{"formula": "Co6 Mo1 Ti1", "sg": "#123", "xc": "r²SCAN", "density of states within about 0.2 eV of the Fermi level [states/eV per atom]": 0.682}